DFT results

| compound | symmetry | method | result |
|---|---|---|---|
| Sr2Ir4GeAs3 | P-4m2, tetragonal | r2SCAN meta-GGA | imaginary dielectric function ε_2 (interband only) at 0.5 eV 50; imaginary dielectric function ε_2 (interband only) at 0.75 eV 47; imaginary dielectric function ε_2 (interband only) at 1 eV 37; imaginary dielectric function ε_2 (interband only) at 1.25 eV 32; imaginary dielectric function ε_2 (interband only) at 1.5 eV 21; imaginary dielectric function ε_2 (interband only) at 2 eV 12 |
| SrPdAl3 intermetallic | I4mm, tetragonal | r2SCAN meta-GGA | B_0 74 GPa |
| palladium iridium sulfide PdIr2S4 | Pnma, orthorhombic | r2SCAN meta-GGA | average Bader charge of Pd 0.37 e; average Bader charge of Ir 0.60 e; average Bader charge of S -0.40 e |
| C12H14N4NiO6 | P-1, triclinic | r²SCAN+rVV10 | nickel site moment 1.66 Bohr magnetons |
| Ta2RhAu intermetallic | P4mm, tetragonal | r2SCAN meta-GGA | ε_1 at 633 nm 12; dielectric loss factor ε″ at 633 nm wavelength 24 |
| NiIr2Pd intermetallic | R-3m, rhombohedral | r2SCAN meta-GGA | ε_1 at 633 nm -24; dielectric loss factor ε″ at 633 nm wavelength 23 |
| Pd2CuAg5 intermetallic | Pbam, orthorhombic | r2SCAN meta-GGA | reflectivity (450 nm) 49 %; reflectivity (550 nm) 58 %; reflectivity (633 nm) 66 %; reflectivity (650 nm) 66 % |
| calcium cobalt oxide CaCo4O8 | C2/m, monoclinic | r²SCAN+U | ∂E_g/∂p -3.4 meV/GPa; calculated bandgap volume deformation potential α_V 0.66 eV; calculated dE_g^dir/d ln V 0.62 eV; volume scaling exponent of the magnetic moment 1.47; B 196 GPa |
| W3Al intermetallic | Pm-3n, cubic | r2SCAN meta-GGA | unscreened plasma energy of the conduction electrons 4.75 eV; lowest plasmon energy 22.51 eV; absorptance averaged over the solar spectrum in the opaque limit 42 %; luminous transmittance T_lum for a 10 nm thin film 14 %; average imaginary part of the interband relative permittivity (800–2500 nm) 32 |
| InWO4F | C2/m, monoclinic | r2SCAN meta-GGA | electron DOS effective mass 3.8 m0; effective DOS N_c (T = 300 K) 1.8e+20 cm^-3; energy separation between the two lowest conduction bands 0.38 eV; m_h 5.3 m0; valence band DOS mass 8.2 m0; VB effective density of states at 300 K 5.9e+20 cm^-3 |
| BaCo2F6 | P-31m | r²SCAN+U | ∂E_g/∂p -17.2 meV/GPa; calculated bandgap volume deformation potential α_V 1.18 eV; calculated dE_g^dir/d ln V 0.79 eV; volume scaling exponent of the magnetic moment 0.00; B 68.6 GPa |
| rubidium phosphide Rb5P4 | C2/m, monoclinic | HSE06 hybrid DFT | calculated smallest direct band-gap energy E_g,dir 0.87 eV |